Computed values

| compound | space group | theory | result |
|---|---|---|---|
| α-BiI | - | r2SCAN+rVV10 | mean Bader charge (Bi) 0.44 e; mean Bader charge (I) -0.44 e |
| Sr$_3$Zn$_4$Ga$_4$ | Immm, No. 71 | r2SCAN | mean Bader charge (Sr) 1.36 e; mean Bader charge (Zn) -0.34 e; mean Bader charge (Ga) -0.68 e |
| Rb$_3$Nd$_2$HoTe$_6$ | C2/m, No. 12 | r2SCAN+rVV10 | mean Bader charge (Rb) 0.78 e; mean Bader charge (Nd) 1.79 e; mean Bader charge (Ho) 1.81 e; mean Bader charge (Te) -1.29 e |
| HfPd$_7$Ge$_2$ | I4/mmm, No. 139 | r2SCAN | mean Bader charge (Hf) 1.87 e; mean Bader charge (Pd) -0.40 e; mean Bader charge (Ge) 0.46 e |
| cubic spinel Zn$_2$GeO$_4$ | - | r2SCAN | mean Bader charge (Zn) 1.39 e; mean Bader charge (Ge) 2.43 e; mean Bader charge (O) -1.30 e |
| NiAu | P4/nmm, No. 129 | r2SCAN | mean Bader charge (Ni) 0.19 e; mean Bader charge (Au) -0.19 e |
| SrY$_3$Ru | Pmma, No. 51 | r2SCAN | mean Bader charge (Sr) 0.96 e; mean Bader charge (Y) 0.59 e; mean Bader charge (Ru) -2.74 e |
| Cd$_3$GeO$_5$ | P4/nmm, No. 129 | r2SCAN | mean Bader charge (Cd) 1.30 e; mean Bader charge (Ge) 2.42 e; mean Bader charge (O) -1.27 e |
| CaAl$_2$Si$_2$O$_8$ | P-1, No. 2 | r2SCAN | mean Bader charge (Ca) 1.67 e; mean Bader charge (Al) 2.58 e; mean Bader charge (Si) 3.34 e; mean Bader charge (O) -1.69 e |
| AgAu$_2$SnTe$_4$ | I-42m, No. 121 | r2SCAN+rVV10 | mean Bader charge (Ag) 0.11 e; mean Bader charge (Au) -0.26 e; mean Bader charge (Sn) 0.74 e; mean Bader charge (Te) -0.08 e |
| Mn$_5$Si$_3$ | I4/mcm, No. 140 | r2SCAN | mean Bader charge (Mn) 0.39 e; mean Bader charge (Si) -0.65 e |
| Tl$_2$CoNp$_3$O$_{12}$ | P-1, No. 2 | r2SCAN+U | mean Bader charge (Tl) 0.84 e; mean Bader charge (Co) 1.79 e; mean Bader charge (Np) 2.90 e; mean Bader charge (O) -1.02 e |
| C$_5$H$_7$Cl$_3$N$_2$O | P2$_1$/c, No. 14 | r2SCAN+rVV10 | mean Bader charge (C) 0.40 e; mean Bader charge (H) 0.43 e; mean Bader charge (O) -1.23 e; mean Bader charge (N) -1.34 e; mean Bader charge (Cl) -0.38 e |
| LiEuAs | Pnma | r2SCAN | mean Bader charge (Li) 0.85 e; mean Bader charge (Eu) 1.27 e; mean Bader charge (As) -2.12 e |
| MgCoSi$_2$O$_6$ | C2/c, No. 15 | r2SCAN+U | mean Bader charge (Mg) 1.77 e; mean Bader charge (Co) 1.46 e; mean Bader charge (Si) 3.33 e; mean Bader charge (O) -1.65 e |
| C$_9$H$_{15}$NO$_3$ | P2$_1$, No. 4 | r2SCAN+rVV10 | mean Bader charge (C) 0.38 e; mean Bader charge (H) 0.08 e; mean Bader charge (O) -1.13 e; mean Bader charge (N) -1.24 e |
| AgZnRhF$_6$ | P-31c, No. 163 | r2SCAN | mean Bader charge (Ag) 0.87 e; mean Bader charge (Zn) 1.51 e; mean Bader charge (Rh) 1.65 e; mean Bader charge (F) -0.67 e |
| Ti$_{10}$Sn$_6$Si | P-31m, No. 162 | r2SCAN | mean Bader charge (Ti) 1.09 e; mean Bader charge (Sn) -1.54 e; mean Bader charge (Si) -1.67 e |
| LaAl3Ge3 | R-3 | r2SCAN | mean Bader charge (La) 1.57 e; mean Bader charge (Al) 1.72 e; mean Bader charge (Ge) -2.24 e |
| Sr2CrNpS6 | P21/c | r2SCAN | mean Bader charge (Sr) 1.57 e; mean Bader charge (Cr) 1.44 e; mean Bader charge (Np) 2.00 e; mean Bader charge (S) -1.09 e |
| NaGa$_2$I$_3$ | I4/mmm, No. 139 | r2SCAN+rVV10 | mean Bader charge (Na) 0.87 e; mean Bader charge (Ga) 0.55 e; mean Bader charge (I) -0.65 e |
| Ni$_3$AlO$_6$ | P-3m1, No. 164 | r2SCAN+U | mean Bader charge (Ni) 1.46 e; mean Bader charge (Al) 2.56 e; mean Bader charge (O) -1.16 e |
| Zr$_3$Co$_8$Pt | R3m, No. 160 | r2SCAN | mean Bader charge (Zr) 1.53 e; mean Bader charge (Co) -0.43 e; mean Bader charge (Pt) -1.17 e |
| C$_2$H$_{12}$F$_6$N$_2$O$_6$P$_2$U$_2$ | P-1, No. 2 | r2SCAN+rVV10 | mean Bader charge (F) -0.76 e |
| SrMoO$_3$ | Ibam, No. 72 | r2SCAN+U | mean Bader charge (Sr) 1.63 e; mean Bader charge (Mo) 2.33 e; mean Bader charge (O) -1.32 e |
| triclinic CaNiP2O7 | P-1, #2 | r2SCAN+U | mean Bader charge (Ca) 1.68 e; mean Bader charge (Ni) 1.44 e; mean Bader charge (P) 3.88 e; mean Bader charge (O) -1.55 e |
| BaAuGe | P2$_1$3, No. 198 | r2SCAN | mean Bader charge (Ba) 1.27 e; mean Bader charge (Au) -0.98 e; mean Bader charge (Ge) -0.30 e |
| Mg$_2$CoNiAs$_2$ | Ibam, No. 72 | r2SCAN | mean Bader charge (Mg) 1.62 e; mean Bader charge (Co) -0.16 e; mean Bader charge (Ni) -0.29 e; mean Bader charge (As) -1.40 e |
| NaMo2O2(PO4)(P2O7) | P-1 | r2SCAN+U | mean Bader charge (Na) 0.92 e; mean Bader charge (Mo) 2.72 e; mean Bader charge (P) 3.90 e; mean Bader charge (O) -1.39 e |
| Ti4TaBi | P-1 | r2SCAN | mean Bader charge (Ti) 0.60 e; mean Bader charge (Ta) -1.04 e; mean Bader charge (Bi) -1.37 e |
| LaCoNb$_2$N$_4$ | Cmcm, No. 63 | r2SCAN | mean Bader charge (La) 1.78 e; mean Bader charge (Co) 0.53 e; mean Bader charge (Nb) 2.10 e; mean Bader charge (N) -1.63 e |
| LaNbMnGe$_2$ | I-4m2, No. 119 | r2SCAN | mean Bader charge (La) 1.50 e; mean Bader charge (Nb) 0.72 e; mean Bader charge (Mn) 0.29 e; mean Bader charge (Ge) -1.25 e |